Simulation summary

compound, symmetry, functional, result
HgZn3Se4, Pmm2, r2SCAN+rVV10, average effective mass of the heavier carrier 0.57 m_0
RbICl2, P21/c, r2SCAN+rVV10, average effective mass of the heavier carrier 2.38 m_0; ratio of the larger to the smaller of the average electron and hole effective masses 1.35
Cd2Sb2Sr, P-3m1, r2SCAN meta-GGA, average effective mass of the heavier carrier 0.30 m_0
Ca2CdO6W, P21/c, r2SCAN meta-GGA, average effective mass of the heavier carrier 4.88 m_0; ratio of the larger to the smaller of the average electron and hole effective masses 4.16